{"formula": "amorphous indium gallium oxide with an atomic In:Ga ratio of 1:5", "case": "O atom (bonded to 3 Ga; 3.52 Å from the defect) at an O vacancy holding two H (charge +2; as one H on metal and a hydroxyl; the missing O was bonded to 3 Ga; nearest metals Ga at 1.9 Å, Ga at 1.9 Å, Ga at 3.1 Å, Ga at 3.8 Å and Ga at 3.9 Å)", "xc": "r²SCAN", "remark": "such values missed their lab check; a learned potential made the glass", "¹⁷O NMR quadrupolar coupling parameter C_Q [MHz]": 4.25, "asymmetry parameter η of the electric field gradient tensor": 0.44}
{"formula": "amorphous indium zinc oxide with an atomic In:Zn ratio of 1:2", "case": "O atom (bonded to 1 In and 3 Zn at 1.90 to 2.20 Å), no defects, quench #5", "xc": "HSE06 on r2SCAN geometries", "remark": "such values missed their lab check; a learned potential made the glass; the sign means little, as η is near 1", "¹⁷O NMR quadrupolar coupling parameter C_Q [MHz]": -2.01}
{"formula": "amorphous gallium zinc oxide with an atomic Ga:Zn ratio of 2:1", "case": "O atom (bonded to 3 Ga; 2.20 Å from the defect) at an O vacancy holding two H (charge +2; as one H on metal and a hydroxyl; the missing O was bonded to 2 Ga and 1 Zn; nearest metals Zn at 1.7 Å, Ga at 1.8 Å, Ga at 3.1 Å, Ga at 3.3 Å and Ga at 3.3 Å)", "xc": "LAK on r2SCAN geometries", "remark": "such values missed their lab check; a learned potential made the glass; includes a lasting rearrangement of the glass", "¹⁷O NMR quadrupolar coupling parameter C_Q [MHz]": 4.94}
{"formula": "a-In–Ga–Zn–O with cation ratio In:Ga:Zn = 3:2:1", "case": "O atom (bonded to 2 In and 1 Ga at 1.88 to 2.28 Å), no defects, quench #5", "xc": "r²SCAN", "remark": "such values missed their lab check; a learned potential made the glass", "¹⁷O NMR quadrupolar coupling parameter C_Q [MHz]": 5.34, "asymmetry parameter η of the electric field gradient tensor": 0.53}
{"formula": "amorphous gallium zinc oxide with an atomic Ga:Zn ratio of 5:1", "case": "O atom (bonded to 4 Ga; 3.78 Å from the defect) at an O vacancy holding two H (charge +2; as one H on metal and a hydroxyl; the missing O was bonded to 3 Ga; nearest metals Ga at 1.8 Å, Ga at 2.0 Å, Ga at 2.2 Å, Ga at 3.1 Å and Zn at 3.6 Å)", "xc": "HSE06 on r2SCAN geometries", "remark": "such values missed their lab check; a learned potential made the glass", "¹⁷O NMR quadrupolar coupling parameter C_Q [MHz]": 1.84}
{"formula": "a-In–Ga–Zn–O with cation ratio In:Ga:Zn = 2:3:1", "case": "O atom (bonded to 2 In and 1 Ga at 1.84 to 2.10 Å), no defects, quench #6", "xc": "r²SCAN", "remark": "such values missed their lab check; a learned potential made the glass", "¹⁷O NMR quadrupolar coupling parameter C_Q [MHz]": 5.20, "asymmetry parameter η of the electric field gradient tensor": 0.26}
{"formula": "amorphous In-Ga-Zn oxide (In:Ga:Zn = 2:1:3)", "case": "O atom (bonded to 1 Ga and 2 Zn; 3.19 Å from the defect) at an O vacancy (charge +2; the missing O was bonded to 2 In and 2 Zn; nearest metals In at 2.4 Å, In at 2.4 Å, Zn at 2.6 Å, Zn at 3.4 Å and Zn at 3.5 Å)", "xc": "r²SCAN", "remark": "such values missed their lab check; a learned potential made the glass", "¹⁷O NMR quadrupolar coupling parameter C_Q [MHz]": 2.03, "asymmetry parameter η of the electric field gradient tensor": 0.76}
{"formula": "amorphous In-Zn oxide (In:Zn = 2:1)", "case": "O atom (bonded to 1 In and 3 Zn; 3.61 Å from the defect) at interstitial H (charge +1; as a hydroxyl; nearest metals In at 2.6 Å, In at 2.7 Å, In at 2.7 Å, Zn at 2.8 Å and In at 2.9 Å)", "xc": "HSE06 on r2SCAN geometries", "remark": "such values missed their lab check; a learned potential made the glass; includes a lasting rearrangement of the glass", "¹⁷O NMR quadrupolar coupling parameter C_Q [MHz]": -3.00}